Calculated properties

binary-encounter-Bethe (BEB) theory on Hartree-Fock orbitals with an ωB97M-V threshold run on gaseous TeCl(OiPr), name: chloro(isopropoxo)tellurium (remark: not checked against measurements) finished: electron-impact ionization rate coefficient (Maxwellian electrons, kT = 2 eV) = 6e-16 m³/s, electron-impact ionization rate coefficient (Maxwellian electrons, kT = 3 eV) = 4e-15 m³/s, electron-impact ionization rate coefficient (Maxwellian electrons, kT = 5 eV) = 2.4e-14 m³/s, electron-impact ionization rate coefficient (Maxwellian electrons, kT = 10 eV) = 1.2e-13 m³/s
HSE06 on r²SCAN geometries run on amorphous In-Ga-Zn-O (In:Ga:Zn = 4:1:1), In atom (bonded to 4 O; 3.51 Å from the defect) at an O vacancy (charge 0; the missing O was bonded to 4 In; nearest metals In at 1.7 Å, In at 1.9 Å, In at 2.4 Å, In at 2.7 Å and In at 3.5 Å) (remark: such values missed their lab check, which had only other elements; a learned potential made the glass) finished: quadrupole coupling C_Q of ¹¹⁵In = -169 MHz
r²SCAN+rVV10 run on non-crystalline SiO2 with 4.1 surface OH groups per square nanometer, reaction O-H* + Ru(chd)(CO)3 → O-Ru(CO)3(chd·H)* (Ru(chd)(CO)3 = tricarbonyl(1,3-cyclohexadiene)ruthenium) at a full inhibitor layer of bis(dimethylamino)dimethylsilane (bound by SiMe2(NMe2)2 + H* → SiC4H12N* + C2H7N; 2.1 per nm²), less one molecule per cell,, 1.45 nm² cell (remark: an unconfirmed saddle; one patch of a glass that a learned potential made; the reference layer relaxed to a lower form; the slab has a lower form) finished: reacting H-C distance at the transition state = 1.43 Å, reacting Ru-O distance at the transition state = 2.16 Å, reacting O-H distance at the transition state = 1.17 Å, reacting Ru-C distance at the transition state = 3.49 Å
RPBE//rev-vdW-DF2 run on iPr-amd* + H2O* → HiPr-amd* + OH* on the Co(0001) surface, HiPr-amd: N,N'-diisopropylacetamidine, iPr-amd: N,N'-diisopropylacetamidinate (remark: not checked against measurements) finished: reaction energy (each species adsorbed separately) = 0.16 eV
PBE0-D3(BJ) run on gas-phase reaction Hf(MeCp)(OiPr)3 → Hf(MeCp)H(OiPr)2 + Me2CO finished: magnitude of the transition state's imaginary frequency = 90 cm-1, C-H distance in the transition state (breaking bond) = 2.161 Å, Hf-O distance in the transition state (breaking bond) = 2.434 Å, Hf-H distance in the transition state (forming bond) = 1.885 Å
scalar-relativistic CCSD(T) run on pair of neutral Ir and Au atoms in vacuum, lowest electronic state found, classical scattering by the repulsive part of the potential, by centre-of-mass energy (remark: not checked against measurements; less sure, as one determinant describes the pair poorly) finished: momentum-transfer cross section (at 100 eV) = 5.66 Å², momentum-transfer cross section (at 300 eV) = 3.79 Å²
optB88-vdW//rev-vdW-DF2 run on the reaction MoCp(CO)2(NO)* + H* → Mo(CO)2(NO)* + CpH* on Mo(110) precovered with 4.6 H per nm², 1.75 nm² cell (remark: the same calculation in rev-vdW-DF2 missed its lab check on clean surfaces' barriers; the barrier may be too high, as the path starts above the reactants' lowest state; the path may rise further; only an estimate, as no saddle converged; further bonds break past the saddle) finished: activation barrier from the separately adsorbed reactants = 3.35 eV
HSE run on N-decorated O vacancy near the interface of amorphous Al2O3 on amorphous InGaZn4O7, 5.2 Å into the amorphous Al2O3 from interface 1 (remark: one site in one model) finished: net spin moment (charge state 0) = 1 μB, length of the N atom's shortest bond, to Al (charge state 0) = 1.858 Å, intrinsic atomic orbital (IAO) charge of the N atom (charge state 0) = -0.77 e, largest Hirshfeld spin of one atom, on N (charge state 0) = 0.69 μB
LC-ωPBE-D3(BJ)/SMD//B3LYP-D4 run on the aqueous cleavage of the Ge-Ge bond of GeH(GeH3)2-GeH3 (a cluster model of germanium) by OH⁻, 3 further explicit waters, etchant at 1 mol/L, direct path with no adduct (remark: this method missed its lab check; ωB97M-V's barriers for Ge and SiGe are far above those from measured etch rates) finished: Gibbs energy barrier at 25 °C (largest rise from the reactants or any minimum reached first) = 125.1 kJ/mol, log10 of the Eyring rate per bond in s⁻¹ (25 °C, 1 mol/L of etchant) = -9.1
r²SCAN+rVV10//PBE0-D3(BJ) run on the gas-phase reaction Mo(CH2CHCH2)4 → Mo(CH2CHCH2)2(CH2CHCH) + CH3CHCH2 (remark: not checked against measurements) finished: reaction enthalpy at 298 K = 152.1 kJ/mol
HSE run on InGaZnO4 (P2/m), Se on O's site, Ga and Zn ordered in rows, charge +3, spin 1/2, on the O site with 1 Ga and 3 In at a mean 2.15 Å, about C1 symmetry, nucleus: In with 5 O at 2.08 to 2.25 Å and 1 Se at 2.89 Å, 2.89 Å from the atom with the most spin (remark: this charge is never the stable one) finished: quadrupole coupling eQVzz/h of ¹¹⁵In = 209 MHz, field-gradient asymmetry η = 0.48, net spin on the atom (in its Voronoi cell) = 0.009 electrons, net s spin on the atom (in its PAW sphere) = 0.001 electrons, net p spin on the atom (in its PAW sphere) = 0.001 electrons, net d spin on the atom (in its PAW sphere) = 0.001 electrons
harmonic transition-state theory on r²SCAN+rVV10//rev-vdW-DF2 run on the reaction Sc(cyclo[C(CH2)CHCHCHCH])* → Sc* + cyclo[C(CH2)CHCHCHCH]* on Al/Sc-terminated Al3Sc(111) (remark: the same calculation in rev-vdW-DF2 missed its lab check on barriers; a much lower path may exist; DFT didn't follow the whole path) finished: log10 of the forward rate constant in s⁻¹ (200 °C) = -11.5, log10 of the forward rate constant in s⁻¹ (300 °C) = -7.2, log10 of the forward rate constant in s⁻¹ (400 °C) = -4.2, log10 of the backward rate constant in s⁻¹ (300 °C, per site at unit coverages) = 4.9
HSE06 on r²SCAN geometries run on amorphous Ga-Zn oxide (Ga:Zn = 1:2), O atom (bonded to 2 Ga and 2 Zn; 3.10 Å from the defect) at an O vacancy (charge 0; the missing O was bonded to 2 Ga and 1 Zn; nearest metals Ga at 1.5 Å, Ga at 1.6 Å, Zn at 2.0 Å, Zn at 2.7 Å and Zn at 3.6 Å) (remark: such values missed their lab check; a learned potential made the glass) finished: quadrupole coupling C_Q of ¹⁷O = 2.44 MHz
rev-vdW-DF2 run on SiH2(NEt2)2 adsorbed on Ru(0001), with a quarter layer of O in hcp hollows (2×2), coverage 0.57 per nm², intact (remark: partly dissociated, with a bond stretched by over 18%; at best metastable, as a reacted form is lower in r2SCAN+rVV10; a bond of the surface opens) finished: shortest bond from adsorbate Si to surface Ru = 2.32 Å
HSE run on ZnSe, Ni on the Zn site, net spin 2 μB at charge 0 and 1 μB at charge -1 finished: mass-weighted displacement ΔQ between the charge states (0/-1) = 2.33 amu^½ Å, largest displacement of an atom between the charge states (0/-1) = 0.10 Å
HSE06-D3(BJ)//r²SCAN+rVV10 run on amorphous MoO3 with 4.1 × 10¹⁴ OH/cm² (model of Mo native oxide), acetylacetone (enol) adsorbed, 1.46 nm² cell (remark: not checked against measurements; a structure isn't fully relaxed; one patch of a glass that a learned potential made) finished: molecular adsorption energy (negative if bound) = -0.68 eV
PBEsol ΔSCF on r²SCAN geometries run on Si, C-F pair (C_Si–F_i), charge +1, atom: C with 4 Si at 1.93 to 2.04 Å, part of the defect (remark: such values missed their lab check; one k-point can split like atoms by about 0.3 eV) finished: core-level C 1s binding-energy shift (relative to C on Si's site at charge 0) = 0.28 eV
a mean-field microkinetic model on optB88-vdW//rev-vdW-DF2 (worse than guessing on published processes) run on thermally activated (plasma-free) ALD of Mo3Si on Mo3Si(110) with Si termination, half-cycles in the order MoOCl4, SiH3Cl, doses: 10 Pa for 2 s then 100 Pa for 10 s, with 5 s purges (remark: this model missed its lab check; some by-products' volatility is assumed; saturation is unsure, as dense layers rebuild the surface; self-limited growth, off the film's composition; the amount may depend on the film's assumed reach) finished: net Mo growth per cycle (300 °C) = 1.1 atoms/nm², net Si growth per cycle (300 °C) = 2.1 atoms/nm², net Mo growth per cycle (400 °C) = 2.9 atoms/nm², net Si growth per cycle (400 °C) = 5.8 atoms/nm²
HSE06 on r²SCAN+rVV10 geometries run on scandium-doped Hf0.5Zr0.5O2 in the polar Pca2_1 phase, Sc on 6.25% of cation sites with compensating V_O on 1.56% of O sites, clamped to the polar phase's (111) plane at +3% biaxial strain, in its own lowest orientation, one quasi-random Hf15Zr15Sc2O63 cell (remark: not checked against measurements) finished: highest filled level relative to the polar Pca21 film's (aligned at the anions) = 0.00 eV, lowest empty level relative to the polar Pca21 film's (aligned at the anions) = 0.00 eV
ωB97M-V//ωB97X-D3(BJ) run on gas-phase dissociative ionization e⁻ + Sn(CH2SiMe3)Cl3 → Sn(CH2SiMe3)Cl2 + Cl⁺ + 2 e⁻ (remark: not checked against measurements) finished: thermochemical threshold energy at 0 K = 16.76 eV
r²SCAN + Boltzmann transport with a constant mean free path run on Ti6Ge5 (Ibam, #72), r2SCAN structure, axes c < a < b (remark: this method missed its lab check; the mean Hall coefficient's sign depends on the scattering that is assumed; the bands' parts of the mean Hall coefficient nearly cancel, so unequal scattering could change even its sign; so anisotropic that a polycrystal's value can lie far from the mean) finished: ordinary weak-field Hall coefficient at 295 K (negative if electron-like) (field along a) = 1.50 ×10⁻¹⁰ m³/C, ordinary weak-field Hall coefficient at 295 K (negative if electron-like) (field along b) = 0.062 ×10⁻¹⁰ m³/C, ordinary weak-field Hall coefficient at 295 K (negative if electron-like) (field along c) = -3.52 ×10⁻¹⁰ m³/C, ordinary weak-field Hall coefficient at 295 K (negative if electron-like) (averaged over directions) = -0.653 ×10⁻¹⁰ m³/C
rev-vdW-DF2 run on Ge in place of one Mo atom 0.1 Å below the Mo/Si-terminated tetragonal MoSi2(110) surface (remark: this method missed its lab check on pure metals) finished: substitution energy (Ge taken from solid Ge, Mo returned to solid Mo) = 1.47 eV, segregation energy (from the like site 4.6 Å deep, negative if this site is favored) = -3.33 eV
r²SCAN run on bcc-W(110)/Ti3SiN4/bcc-W(110) with a roughly 10 Å melt-quenched Ti3SiN4 layer, mean of 3 small samples, listed from the bottom up, close-packed rows parallel (remark: this method missed its lab check; a learned potential made the glass) finished: rigid work of separation (at the weakest rigid cut) = 3.92 J/m², relaxed work of separation (at the weakest rigid cut) = 2.55 J/m²
DD-r²SCAN run on AlN, Y-H pair (Y_Al–H_i), in its lowest form at each charge (remark: not checked against measurements) finished: relaxation volume (charge +1, Fermi level at the valence band top) = 14.1 Å³, relaxation volume (charge +1, Fermi level at the conduction band bottom) = 21.1 Å³, slope of the formation energy with tensile biaxial strain in the (001) plane (charge +1, Fermi level at the valence band top) = -236 meV/%, slope of the formation energy with tensile strain under uniaxial stress along [100] (charge +1, Fermi level at the valence band top, minimum over orientations) = -87 meV/%, slope of the formation energy with tensile strain under uniaxial stress along [100] (charge +1, Fermi level at the valence band top, maximum over orientations) = -79 meV/%